Simulation summary

r²SCAN shifted to the HSE06 gap predicts that SrCuF4 (space group No. 36) has a long-wavelength limit of the optical refractive index n_∞ of 1.51, a high-frequency relative permittivity of 2.29, a n at 589 nm of 1.53, an optical anisotropy Δn in the long-wavelength limit of 0.098, a 589 nm birefringence of 0.112 and a reciprocal dispersive power of 46. r²SCAN shifted to the HSE06 gap gives MgZrO3 (space group No. 161) a long-wavelength limit of the optical refractive index n_∞ of 1.94, a high-frequency relative permittivity of 3.75, a n at 589 nm of 1.97, an optical anisotropy Δn in the long-wavelength limit of 0.053, a 589 nm birefringence of 0.057 and a reciprocal dispersive power of 44. r²SCAN shifted to the HSE06 gap predicts that Na3NpO4(OH)2·2H2O (space group No. 14) has a long-wavelength limit of the optical refractive index n_∞ of 1.71, a high-frequency relative permittivity of 2.91, a n at 589 nm of 1.74, an optical anisotropy Δn in the long-wavelength limit of 0.168, a 589 nm birefringence of 0.182 and a reciprocal dispersive power of 30. r²SCAN shifted to the HSE06 gap gives YSc3C2S2 (space group No. 156) a long-wavelength limit of the optical refractive index n_∞ of 3.37, a high-frequency relative permittivity of 11.4, a n at 589 nm of 3.59, an optical anisotropy Δn in the long-wavelength limit of 0.295, a 589 nm birefringence of 0.335 and a direct absorption onset at α = 1 μm⁻¹ of 1.20 eV. r²SCAN+rVV10 shifted to the HSE06 gap predicts that AgSn2BrCl4 (space group No. 12) has a long-wavelength limit of the optical refractive index n_∞ of 2.35, a high-frequency relative permittivity of 5.55, a n at 589 nm of 2.49, an optical anisotropy Δn in the long-wavelength limit of 0.181, a 589 nm birefringence of 0.218 and a reciprocal dispersive power of 13. r²SCAN shifted to the HSE06 gap with spin–orbit coupling predicts that BiGaO3 (space group No. 62) has a long-wavelength limit of the optical refractive index n_∞ of 2.49, a high-frequency relative permittivity of 6.22, a n at 589 nm of 2.63, an optical anisotropy Δn in the long-wavelength limit of 0.049, a 589 nm birefringence of 0.060 and a reciprocal dispersive power of 14. r²SCAN shifted to the HSE06 gap predicts that Na3LiU3S8 (space group No. 166) has a long-wavelength limit of the optical refractive index n_∞ of 2.38, a high-frequency relative permittivity of 5.66, a n at 589 nm of 2.80, an optical anisotropy Δn in the long-wavelength limit of 0.449, a 589 nm birefringence of 0.934 and a direct absorption onset at α = 1 μm⁻¹ of 2.36 eV. r²SCAN shifted to the HSE06 gap predicts that Li3Tb2ErSe6 (space group C2/m) has a long-wavelength limit of the optical refractive index n_∞ of 2.47, a high-frequency relative permittivity of 6.11, a n at 589 nm of 2.64, an optical anisotropy Δn in the long-wavelength limit of 0.110, a 589 nm birefringence of 0.150 and a direct absorption onset at α = 1 μm⁻¹ of 3.49 eV. r²SCAN shifted to the HSE06 gap with spin–orbit coupling gives NaBi2PaS6 (space group No. 146) a long-wavelength limit of the optical refractive index n_∞ of 2.92, a high-frequency relative permittivity of 8.51, a n at 589 nm of 3.51, an optical anisotropy Δn in the long-wavelength limit of 0.049, a 589 nm birefringence of 0.059 and a direct absorption onset at α = 1 μm⁻¹ of 1.91 eV. r²SCAN shifted to the HSE06 gap predicts that K2BaNb2O7 (space group No. 139) has a long-wavelength limit of the optical refractive index n_∞ of 2.05, a high-frequency relative permittivity of 4.20, a n at 589 nm of 2.11, an optical anisotropy Δn in the long-wavelength limit of 0.040, a 589 nm birefringence of 0.035 and a reciprocal dispersive power of 23. r²SCAN+U shifted to the HSE06 gap gives PdCrF6 (space group No. 2) a long-wavelength limit of the optical refractive index n_∞ of 1.97, a high-frequency relative permittivity of 3.89, a n at 589 nm of 2.25, an optical anisotropy Δn in the long-wavelength limit of 0.150, a 589 nm birefringence of 0.402 and a direct absorption onset at α = 1 μm⁻¹ of 2.34 eV. r²SCAN+rVV10 shifted to the HSE06 gap gives Rb2PtTeS (space group No. 44) a long-wavelength limit of the optical refractive index n_∞ of 2.39, a high-frequency relative permittivity of 5.71, a n at 589 nm of 2.62, an optical anisotropy Δn in the long-wavelength limit of 0.667, a 589 nm birefringence of 0.944 and a direct absorption onset at α = 1 μm⁻¹ of 2.68 eV. r²SCAN+rVV10 shifted to the HSE06 gap predicts that KTlPbS2 (space group No. 12) has a long-wavelength limit of the optical refractive index n_∞ of 2.65, a high-frequency relative permittivity of 7.02, a n at 589 nm of 3.12, an optical anisotropy Δn in the long-wavelength limit of 0.120, a 589 nm birefringence of 0.155 and a direct absorption onset at α = 1 μm⁻¹ of 1.81 eV. r²SCAN+rVV10 shifted to the HSE06 gap predicts that CsLiTlSb (space group No. 160) has a long-wavelength limit of the optical refractive index n_∞ of 3.18, a high-frequency relative permittivity of 10.1, a n at 589 nm of 3.71, an optical anisotropy Δn in the long-wavelength limit of 0.242, a 589 nm birefringence of 1.086 and a direct absorption onset at α = 1 μm⁻¹ of 1.20 eV. r²SCAN+U shifted to the HSE06 gap predicts that NaNiScF6 (space group P-31c) has a long-wavelength limit of the optical refractive index n_∞ of 1.47, a high-frequency relative permittivity of 2.15, a n at 589 nm of 1.47, an optical anisotropy Δn in the long-wavelength limit of 0.039, a 589 nm birefringence of 0.040 and a reciprocal dispersive power of 73. r²SCAN+U+rVV10 shifted to the HSE06 gap predicts that InCrSnCl6 (space group No. 149) has a long-wavelength limit of the optical refractive index n_∞ of 2.10, a high-frequency relative permittivity of 4.42, a n at 589 nm of 2.38, an optical anisotropy Δn in the long-wavelength limit of 0.040, a 589 nm birefringence of 0.050 and a direct absorption onset at α = 1 μm⁻¹ of 2.16 eV. r²SCAN+U shifted to the HSE06 gap gives 4H-BaMnO3 a long-wavelength limit of the optical refractive index n_∞ of 2.32, a high-frequency relative permittivity of 5.40, a n at 589 nm of 2.45, an optical anisotropy Δn in the long-wavelength limit of 0.127, a 589 nm birefringence of 0.159 and a reciprocal dispersive power of 13. r²SCAN shifted to the HSE06 gap gives TbVO2(SeO3)2 (space group No. 11) a long-wavelength limit of the optical refractive index n_∞ of 2.14, a high-frequency relative permittivity of 4.60, a n at 589 nm of 2.26, an optical anisotropy Δn in the long-wavelength limit of 0.270, a 589 nm birefringence of 0.406 and a reciprocal dispersive power of 9.2. r²SCAN+rVV10 shifted to the HSE06 gap gives ScBr3 (space group C2/m) a long-wavelength limit of the optical refractive index n_∞ of 1.98, a high-frequency relative permittivity of 3.94, a n at 589 nm of 2.05, an optical anisotropy Δn in the long-wavelength limit of 0.047, a 589 nm birefringence of 0.058 and a reciprocal dispersive power of 19. r²SCAN shifted to the HSE06 gap predicts that MgTiIr2 (space group Fm-3m) has a long-wavelength limit of the optical refractive index n_∞ of 7.15, a high-frequency relative permittivity of 51.1, a n at 589 nm of 3.85, a direct absorption onset at α = 1 μm⁻¹ of 0.54 eV, a calculated E_onset − E_g of 0.05 eV and a direct absorption onset at α = 10 μm⁻¹ of 0.66 eV. r²SCAN+rVV10 shifted to the HSE06 gap gives Na(NH3)I (space group No. 11) a long-wavelength limit of the optical refractive index n_∞ of 1.70, a high-frequency relative permittivity of 2.89, a n at 589 nm of 1.74, an optical anisotropy Δn in the long-wavelength limit of 0.040, a 589 nm birefringence of 0.041 and a reciprocal dispersive power of 28. r²SCAN+rVV10 shifted to the HSE06 gap predicts that Rb3PmAc2Se6 (space group C2/m) has a long-wavelength limit of the optical refractive index n_∞ of 2.19, a high-frequency relative permittivity of 4.80, a n at 589 nm of 2.32, an optical anisotropy Δn in the long-wavelength limit of 0.102, a 589 nm birefringence of 0.135 and a reciprocal dispersive power of 12. r²SCAN shifted to the HSE06 gap gives In3GaF6 (space group No. 69) a long-wavelength limit of the optical refractive index n_∞ of 2.17, a high-frequency relative permittivity of 4.73, a n at 589 nm of 2.65, an optical anisotropy Δn in the long-wavelength limit of 0.552, a 589 nm birefringence of 1.417 and a direct absorption onset at α = 1 μm⁻¹ of 1.85 eV. r²SCAN shifted to the HSE06 gap gives K2IrH6 (space group Fm-3m) a long-wavelength limit of the optical refractive index n_∞ of 1.70, a high-frequency relative permittivity of 2.88, a n at 589 nm of 1.77, a direct absorption onset at α = 1 μm⁻¹ of 2.50 eV, a calculated E_onset − E_g of 0.47 eV and a direct absorption onset at α = 10 μm⁻¹ of 2.58 eV. r²SCAN shifted to the HSE06 gap predicts that K4(H6TeO6)(P4O12)·2H2O (space group C2/c) has a long-wavelength limit of the optical refractive index n_∞ of 1.54, a high-frequency relative permittivity of 2.37, a n at 589 nm of 1.55, an optical anisotropy Δn in the long-wavelength limit of 0.017, a 589 nm birefringence of 0.017 and a reciprocal dispersive power of 75. r²SCAN shifted to the HSE06 gap gives K2TlYF6 (space group R3) a long-wavelength limit of the optical refractive index n_∞ of 1.51, a high-frequency relative permittivity of 2.28, a n at 589 nm of 1.53, an optical anisotropy Δn in the long-wavelength limit of 0.003, a 589 nm birefringence of 0.002 and a reciprocal dispersive power of 46. r²SCAN+rVV10 shifted to the HSE06 gap predicts that C14H19ClO (space group No. 11) has a long-wavelength limit of the optical refractive index n_∞ of 1.70, a high-frequency relative permittivity of 2.89, a n at 589 nm of 1.74, an optical anisotropy Δn in the long-wavelength limit of 0.283, a 589 nm birefringence of 0.328 and a reciprocal dispersive power of 27. r²SCAN shifted to the HSE06 gap gives BaLa2Sc2O7 (space group No. 136) a long-wavelength limit of the optical refractive index n_∞ of 2.02, a high-frequency relative permittivity of 4.09, a n at 589 nm of 2.06, an optical anisotropy Δn in the long-wavelength limit of 0.007, a 589 nm birefringence of 0.006 and a reciprocal dispersive power of 39. r²SCAN shifted to the HSE06 gap with spin–orbit coupling predicts that Zn2PAt (space group No. 122) has a long-wavelength limit of the optical refractive index n_∞ of 2.73, a high-frequency relative permittivity of 7.47, a n at 589 nm of 3.06, an optical anisotropy Δn in the long-wavelength limit of 0.068, a 589 nm birefringence of 0.108 and a direct absorption onset at α = 1 μm⁻¹ of 1.86 eV. r²SCAN shifted to the HSE06 gap predicts that GaAl7O12 (space group R-3) has a long-wavelength limit of the optical refractive index n_∞ of 1.73, a high-frequency relative permittivity of 3.00, a n at 589 nm of 1.75, an optical anisotropy Δn in the long-wavelength limit of 0.012, a 589 nm birefringence of 0.013 and a reciprocal dispersive power of 86. r²SCAN+U shifted to the HSE06 gap gives Cs3Mo4O4(PO4)3 (space group No. 1) a long-wavelength limit of the optical refractive index n_∞ of 1.74, a high-frequency relative permittivity of 3.02, a n at 589 nm of 1.68, an optical anisotropy Δn in the long-wavelength limit of 0.030, a 589 nm birefringence of 0.135 and a direct absorption onset at α = 1 μm⁻¹ of 1.59 eV. r²SCAN shifted to the HSE06 gap with spin–orbit coupling gives BaUZrO6 (space group No. 163) a long-wavelength limit of the optical refractive index n_∞ of 1.92, a high-frequency relative permittivity of 3.70, a n at 589 nm of 1.96, an optical anisotropy Δn in the long-wavelength limit of 0.143, a 589 nm birefringence of 0.159 and a reciprocal dispersive power of 30.